Simulation summary

* Fe2PdPt3Ni2 (space group Cmmm): PBEsol total magnetic moment per atom 1.15 μB per atom
* calcium ruthenium trioxide (space group #140): PBEsol total magnetic moment per atom 0.33 μB per atom
* GeReSe4 (space group #156), at 0.5 GPa: LDA total magnetic moment per atom 0.11 μB per atom
* Mg2LaNi9 (space group R-3m), +0.5% biaxial strain in the (0001) plane: optB88-vdW (remark: doubtful) total magnetic moment per atom 0.15 μB per atom
* FeHfO6Sr2 (space group #225), spins alternating (111) planes: PBE total magnetic moment per atom 0.00 μB per atom
* Ba2TiMnO6 (space group P4/mmm): LDA (remark: not the ground state) total magnetic moment per atom 0.30 μB per atom
* FeGe2V2O8 (space group P21/c): PBE+U total magnetic moment per atom 0.00 μB per atom
* CoFe3Ni4Pt4 (space group #25), +2% uniaxial strain along [100], other dimensions held: PBEsol total magnetic moment per atom 1.27 μB per atom
* CrN3Nb2 (space group #187): PBEsol total magnetic moment per atom 0.21 μB per atom
* Co2Fe (space group #187), -2.4% biaxial strain in the (0001) plane: PBEsol (remark: doubtful) total magnetic moment per atom 0.56 μB per atom
* AuMn2Zn (space group #123), +1% uniaxial strain along [110]: PBEsol total magnetic moment per atom 0.00 μB per atom
* HgNi9Tl2 (space group #107): PBE total magnetic moment per atom 0.16 μB per atom
* CrRe13B6 (space group P3m1): PBE total magnetic moment per atom 0.00 μB per atom
* CoRu (space group #6): PBEsol total magnetic moment per atom 0.43 μB per atom
* C4Co4Zr (space group #137): PBE total magnetic moment per atom 0.00 μB per atom
* AuCrZn2 (space group #123): PBEsol (remark: not the ground state) total magnetic moment per atom 0.84 μB per atom
* FeO6Pb2Sb (space group #123), at 4 GPa: optB88-vdW total magnetic moment per atom 0.44 μB per atom
* FeMnPd2 (space group #47): PW91 (remark: not the ground state) total magnetic moment per atom 1.94 μB per atom
* Mn6IrPtN2 (space group P4/mmm): HSE06 (remark: doubtful) total magnetic moment per atom 1.67 μB per atom
* Co5Ni2Pt3 (space group #156): PBEsol total magnetic moment per atom 1.06 μB per atom
* HfFe4As2 (space group P42/mnm): PBE total magnetic moment per atom 0.95 μB per atom
* CrFeAl2Ge2 (space group P-4m2), +3% biaxial strain in the (100) plane: TPSS total magnetic moment per atom 0.51 μB per atom
* Ca2Fe2PbO7 (space group Cmc21): PBE+U total magnetic moment per atom 0.00 μB per atom
* Mn2O4Sr (space group #70), on the lattice of CaMn2O4: PBE total magnetic moment per atom 0.00 μB per atom